Calculations on TaNb3Co6Cu2 (space group Cm) with r2SCAN yield a near-Fermi-level density of states (DOS, window half-width ≈ 0.4 eV) of 1.201 states/eV per atom. Calculations on AgSn$_2$Bi (space group No. 11) with HSE06 yield a near-Fermi-level density of states (DOS, window half-width ≈ 0.2 eV) of 0.393 states/eV per atom. With PBEsol, we obtain for a neutral Ti vacancy defect (Vac$_\text{Ti}$) in TiTaGe (space group No. 157) (supercell of 27 atoms) a near-Fermi-level density of states (DOS, window half-width ≈ 0.4 eV) of 0.502 states/eV per atom. With HSE06, we obtain for a neutral Ti vacancy defect (Vac$_\text{Ti}$) (15-fold site) in Ti$_3$Fe (space group No. 63) (Fe-rich limit, 24-atom supercell) (remark: doubtful: it includes the strain energy of another functional's geometry) an E$_{form}$ of 2.9 eV.